Within r²SCAN, tetragonal Ir3NiSi2 (P-4m2) is found to have a density of electronic states g(E) within roughly 0.4 eV on either side of the Fermi level of 0.567 states/eV per atom.